DFT results

At the DFT-PBEsol level, Ag2NiAu (P4/mmm) (at a pressure of 4.5 GPa) shows an average band velocity magnitude at EF of 4.810 10⁵ m/s.

At the DFT-r2SCAN level, HfZr2Cu (P4/mmm) (remark: doubtful) shows an average band velocity magnitude at EF of 2.943 10⁵ m/s.

According to DFT-PBEsol, MgSc2Fe (P4/mmm) (+2% biaxial strain in the (001) plane, other dimensions held) (remark: doubtful) has an average band velocity magnitude at EF of 3.140 10⁵ m/s.

At the DFT-r2SCAN level, Cr3Ir (Pm-3m) shows an average band velocity magnitude at EF of 4.153 10⁵ m/s, an arithmetic mean of the Voigt and Reuss shear moduli of 113.1 GPa, an E_VRH of 301.7 GPa, a single-crystal elastic constant C11 of 393.4 GPa, a single-crystal elastic constant C12 of 257.1 GPa and a single-crystal elastic constant C44 of 158.8 GPa.

At the r2SCAN+D3(BJ) level, HfTe (P4/nmm) (under biaxial strain of +3.6% in the (001) plane, other dimensions fixed) (remark: doubtful) shows an average band velocity magnitude at EF of 2.728 10⁵ m/s.

At the DFT-r2SCAN level, AgCuAuSn (Pmmm) (remark: doubtful) shows an average band velocity magnitude at EF of 11.71 10⁵ m/s.

According to PBEsol+SOC, NiAg3 (I4/mmm) has an average band velocity magnitude at EF of 5.101 10⁵ m/s.

At the DFT-PBEsol level, lutetium polonide (P63/mmc) (remark: doubtful) shows an average band velocity magnitude at EF of 4.175 10⁵ m/s.